Simulation summary

According to HISS, a C dangling bond (backed by three Si) near the interface of SiO2 on the polar faces of 4H-SiC (model 3) (0.8 Å into the 4H-SiC from interface 2, the C face, (000-1), of 4H-SiC against SiO2, total charge 0, reaction: C• + H2 → C-H + H) (remark: one path at one site in one model; the same calculation in HSE06 missed its lab check) has a forward barrier of 0.68 eV, a reverse barrier of 0.66 eV and a reaction energy (final less initial state) of 0.02 eV.
At the HISS level, a regular Si-O bond near the interface of SiO2 on Si0.75Ge0.25(001) strained to Si (0.8 Å into the amorphous SiO2 from interface 1, total charge 0, reaction: Si-O + H2 → Si-H + H-O) (remark: one path at one site in one model; not checked against measurements) shows a forward barrier of 3.15 eV, a reverse barrier of 0.79 eV and a reaction energy (final less initial state) of 2.35 eV.
At the RPBE level, silicon dangling bond with two Si neighbors and one O neighbor, near the interface between Si(001) and SiO2 (1.2 Å into the Si from interface 1, total charge 0, reaction: Si-H + H′2 → Si-H′ + HH′) (remark: one path at one site in one model; the same calculation in HSE06 missed its lab check) shows a forward barrier of 2.15 eV, a reverse barrier of 1.34 eV and a reaction energy (final less initial state) of 0.81 eV.
According to HISS, O vacancy near the amorphous Al2O3/amorphous InGaZnO4 interface (0.7 Å into the amorphous InGaZnO4 from interface 2, total charge +1, reaction: H in the O vacancy → the vacancy + H on a nearby anion) (remark: one path at one site in one model; may include a change elsewhere in the stack; not checked against measurements) has a forward barrier of 2.09 eV, a reverse barrier of 1.06 eV and a reaction energy (final less initial state) of 1.03 eV.
According to RPBE, the •Ga≡N3 defect near the Al2SiO5/GaN(0001) interface (0.9 Å into the GaN from interface 1, the Ga face, (0001), of GaN against Al2SiO5, total charge 0, reaction: Ga• + HF → Ga-F + H) (remark: one path at one site in one model; the start is hardly a minimum; not checked against measurements) has a forward barrier of 0.01 eV and a reaction energy (final less initial state) of -0.56 eV.
At the DFT (r2SCAN) level, V_O near the interface of m-HfO2 (001) over amorphous SiO2 (2.2 Å into the amorphous SiO2 from interface 1, total charge +1, reaction: among the atoms of Si-H-Si, a step that breaks Hf-O, Hf-O, Si-O, Si-O and Si-H and forms Si-Si and O-H) (remark: one path at one site in one model; a more direct path may be much lower; may include a change elsewhere in the stack; not checked against measurements) shows a forward barrier of 3.40 eV.
At the hybrid DFT (HSE06) level, an N dangling bond (backed by two Si) near the interface of Si3N4 on the polar faces of GaN (5.5 Å into the amorphous Si3N4 from interface 1, the Ga face, (0001), of GaN against Si3N4, total charge 0, reaction: N• + H2 → N-H + H) (remark: one path at one site in one model; an end point may not be fully relaxed; more than one step, with one saddle converged; not checked against measurements) shows a forward barrier of 0.06 eV.
At the hybrid DFT (HSE06) level, O vacancy near the amorphous HfO2/amorphous InGaZn4O7 interface (1.8 Å into the amorphous InGaZn4O7 from interface 1, total charge +1, reaction: H in the O vacancy → the vacancy + H on a nearby anion) (remark: one path at one site in one model; more than one step, with one saddle converged; not checked against measurements) shows a forward barrier of 1.27 eV.
According to hybrid DFT (HSE06), O vacancy near the amorphous ZrO2/amorphous SiO2 interface (5.4 Å into the amorphous SiO2 from interface 1, total charge 0, reaction: Si-Si + H2 → Si-H + H-Si) (remark: one path at one site in one model; may include a change elsewhere in the stack; not checked against measurements) has a forward barrier of 2.43 eV, a reverse barrier of 2.41 eV and a reaction energy (final less initial state) of 0.02 eV.
According to hybrid DFT (HSE06), O vacancy near the amorphous HfO2/amorphous InGaZnO4 interface (0.5 Å into the amorphous InGaZnO4 from interface 2, total charge +1, reaction: H in the O vacancy → the vacancy + H on a nearby anion) (remark: one path at one site in one model; not checked against measurements) has a forward barrier of 1.50 eV.
At the hybrid DFT (HSE06) level, a Si dangling bond (backed by two Si and one Ge, a model of the Pb1 centre) near the interface of SiO2 on Si0.5Ge0.5(001) strained to Si (1.0 Å into the Si0.5Ge0.5 from interface 1, total charge +1, reaction: Si-H + H on an anion → bare Si + H2) (remark: one path at one site in one model; the reactants have a lower arrangement; this method missed its lab check) shows a forward barrier of 0.31 eV.
According to DFT (r2SCAN), a regular Si-O bond near the interface of orthorhombic Hf0.5Zr0.5O2(100) on amorphous SiO2 (0.6 Å into the amorphous SiO2 from interface 1, total charge 0, reaction: among the atoms of Si-O + H2O, a step that breaks Hf-O, Hf-O and O-H and forms Hf-O and O-H) (remark: one path at one site in one model; a more direct path may be much lower; not checked against measurements) has a forward barrier of 1.84 eV and a reverse barrier of 0.35 eV.
According to DFT (r2SCAN), O vacancy near the amorphous HfO2/amorphous In2O3 interface (1.3 Å into the amorphous In2O3 from interface 1, total charge +2, reaction: H in the O vacancy + H on a nearby anion → the vacancy + H2) (remark: one path at one site in one model; the reactants have a lower arrangement; not checked against measurements) has a forward barrier of 0.49 eV and a reaction energy (final less initial state) of 0.27 eV.
According to HISS, Si DB with Si_2O backbonding near the interface of HfO2/SiO2/Si(001) (0.6 Å into the Si from interface 1, the upper (001) face of Si against SiO2, total charge 0, reaction: Si-H + NH3 → Si-NH2 + H2) (remark: one path at one site in one model; not checked against measurements) has a forward barrier of 1.72 eV, a reverse barrier of 1.71 eV and a reaction energy (final less initial state) of 0.01 eV.
According to DFT (r2SCAN), normal O site near the interface of an amorphous HfO2 film on amorphous In3GaZn2O8 (3.4 Å into the amorphous HfO2 from interface 1, total charge +1, reaction: among the atoms of O-H, a step that breaks O-H and forms Zn-O and O-H) (remark: one path at one site in one model; a more direct path may be much lower; may include a change elsewhere in the stack; not checked against measurements) has a forward barrier of 1.29 eV and a reverse barrier of 1.32 eV.
At the hybrid DFT (HSE06) level, an O vacancy near the interface of amorphous Al2O3 on β-Ga2O3(-201) (1.1 Å into the β-Ga2O3 from interface 1, total charge +1, reaction: H in the O vacancy → the vacancy + H on a nearby anion) (remark: one path at one site in one model; not checked against measurements) shows a forward barrier of 1.53 eV.
According to DFT (r2SCAN), a threefold-coordinated Si atom with one dangling bond and three Si neighbours, near the interface between Al2O3 and Si(001) (0.9 Å into the Si from interface 1, the upper (001) face of Si against Al2O3, total charge 0, reaction: Si• + H2 → Si-H + H) (remark: one path at one site in one model; the bonds that change differ from those named; the released atom ends up bonded, not free; the same calculation in HSE06 missed its lab check) has a forward barrier of 0.94 eV, a reverse barrier of 1.52 eV and a reaction energy (final less initial state) of -0.58 eV.
At the DFT (r2SCAN) level, a non-defective O site near the a-Al2O3/In2O3(001) (bixbyite) interface (0.1 Å into the amorphous Al2O3 from interface 1, total charge +1, reaction: O-H → H on another O, sought towards the channel's middle) (remark: one path at one site in one model; not checked against measurements) shows a forward barrier of 0.02 eV, a reverse barrier of 0.69 eV and a reaction energy (final less initial state) of -0.66 eV.
At the HISS level, near-interface oxygen vacancy in a-SiO2/a-InGaZnO4, structural model 2 (0.5 Å into the amorphous InGaZnO4 from interface 1, total charge +1, reaction: H in the O vacancy → the vacancy + H on a nearby anion) (remark: one path at one site in one model; not checked against measurements) shows a forward barrier of 2.45 eV, a reverse barrier of 1.67 eV and a reaction energy (final less initial state) of 0.78 eV.
According to HISS, a regular O atom near the interface of amorphous Al2O3 on ZnO(11-20) (0.8 Å into the amorphous Al2O3 from interface 2, total charge +1, reaction: O-H → H on another O, sought towards the channel's middle) (remark: one path at one site in one model; not checked against measurements) has a forward barrier of 1.36 eV.
According to HISS, a Ge dangling bond (back-bonds to two Ge and one Si) near the interface of SiO2 on strain-relaxed Si0.25Ge0.75(001) (0.5 Å into the Si0.25Ge0.75 from interface 2, total charge +1, reaction: Ge-H + H on an anion → bare Ge + H2) (remark: one path at one site in one model; the same calculation in HSE06 missed its lab check) has a forward barrier of 0.78 eV, a reverse barrier of 0.48 eV and a reaction energy (final less initial state) of 0.30 eV.
According to hybrid DFT (HSE06), a Si dangling bond backed by two Si and one Ge near the interface of the HfO2/SiO2 stack on Si0.5Ge0.5(001) strained to Si (0.5 Å into the Si0.5Ge0.5 from interface 1, the upper (001) face of Si0.5Ge0.5 against SiO2, total charge 0, reaction: Si• + H2 → Si-H + H) (remark: one path at one site in one model; the bonds that change differ from those named; the released atom ends up bonded, not free; this method missed its lab check) has a forward barrier of 1.44 eV, a reverse barrier of 1.22 eV and a reaction energy (final less initial state) of 0.21 eV.
At the HISS level, an unsaturated Ga bond with As_2O back-bonds near the interface of Al2O3 on cation-terminated In0.5Ga0.5As(001) (0.5 Å into the In0.5Ga0.5As from interface 2, the lower cation-terminated (001) face of In0.5Ga0.5As against Al2O3, total charge 0, reaction: Ga-H → H in one of that atom's back bonds) (remark: one path at one site in one model; the bonds that change differ from those named; not checked against measurements) shows a forward barrier of 1.77 eV, a reverse barrier of 0.92 eV and a reaction energy (final less initial state) of 0.85 eV.
At the r2SCAN+rVV10 level, regular Zn-O bonding site near the all-amorphous interface of Al2O3 on In3GaZn2O8 (0.6 Å into the amorphous In3GaZn2O8 from interface 2, total charge 0, reaction: Zn-O + H2 → Zn-H + H-O) (remark: one path at one site in one model; may include a change elsewhere in the stack; the reactants have a lower arrangement; not checked against measurements) shows a forward barrier of 0.14 eV and a reaction energy (final less initial state) of -0.89 eV.